Simulation summary

Q: What does r2SCAN on HSE06 geometries give for Ta on the Al site in α-Al2O3 (charge +1, spin 1/2, about C1 symmetry, nucleus: Al with 6 O at 1.84 to 1.99 Å, 3.54 Å from the atom with the most spin)?
A: The ²⁷Al quadrupolar coupling constant is -3.34 MHz and the Voronoi spin population of the atom is 0.006 electrons.

Q: What does r2SCAN on HSE06 geometries give for C on the O site paired with N on the O site in HfZrO4 (Pc) (polar orthorhombic phase, Hf and Zr in alternate (001) planes, charge 0, spin 1/2, on the O site with 2 Hf and 2 Zr at a mean 2.19 Å and the O site with 2 Hf and 2 Zr at a mean 2.19 Å, about C1 symmetry, nucleus: N with 1 C at 1.43 Å, 2 Zr at 2.15 to 2.17 Å and 2 Hf at 2.41 to 2.56 Å, part of the defect, 1.43 Å from the atom with the most spin)?
A: The Voronoi spin population of the atom is 0.154 electrons.

Q: What does rev-vdW-DF2 give for CH2C(C)O adsorbate on Al/Cu-terminated η2-CuAl(001) slab (axes b < c < a) (remark: this method missed its lab check)?
A: The formation energy (gas-phase references: CH4, H2O, H2) is 2.91 eV.

Q: What does r2SCAN meta-GGA give for a Si vacancy with added 2 H near the interface of Si4O5N2 on Si(001) (1.0 Å into the Si from interface 1) (remark: one site in one model; includes a wider rearrangement of the stack; not checked against measurements)?
A: The binding energy (positive if bound) relative to 2 separate atoms of interstitial H 5.5 Å into the Si (Fermi level at the VBM of Si) is 3.46 eV, the binding energy (positive if bound) relative to 2 separate atoms of interstitial H 5.5 Å into the Si (Fermi level at mid-gap of Si) is 4.39 eV and the binding energy (positive if bound) relative to 2 separate atoms of interstitial H 5.5 Å into the Si (Fermi level at the CBM of Si) is 4.52 eV.